Task: estimate the r2SCAN+rVV10 result for Cr₂SnTe₅ (R3̄m, rhombohedral).
Answer: volume 28 Å³/atom

Q: What does r2SCANh give for Fr₂Nd₂MgCdPo₆ (Amm2, orthorhombic) (remark: 4f moments left out)?
A: The net spin moment is 0.0 Bohr magnetons per atom.

Task: estimate the optB86b-vdW result for BiInTe (P3̄m1, trigonal).
Answer: mass density 6.93 g cm⁻³, decomposition energy ΔE_d (compound minus competing phases) 32 meV atom⁻¹ and density of states at the Fermi level 0.10 per eV per atom

Task: estimate the r2SCAN result for Zr₂Mn₅Sn₃ (P4mm, tetragonal).
Answer: E_form -0.3 eV atom⁻¹

Task: estimate the r2SCAN+DMFT at 600 K with a fixed double counting result for NiPd₂Zn (Fm3̄m, cubic) (double counting: fixed, bands: r2scan, kelvin: 600).
Answer: magnetic-ion character at the poorer band edge in DMFT, set to 0 if gapless or if a wide band determines the gap 0.00 %

Task: estimate the r2SCAN+U result for Mn13O16(PO4)2 (I-4c2).
Answer: net spin moment 1.4 Bohr magnetons per atom

Q: What does r2SCAN+rVV10 give for anti-Ruddlesden–Popper Ca₄As₂O (I4/mmm, tetragonal)?
A: The incompressibility is 64 GPa.

Task: estimate the r2SCAN result for WCu₃ (P1, triclinic).
Answer: mass density 12.25 g cm⁻³, decomposition energy ΔE_d (compound minus competing phases) 57 meV atom⁻¹, atomization energy per atom 4.86 eV atom⁻¹ and density of states at the Fermi level 0.34 per eV per atom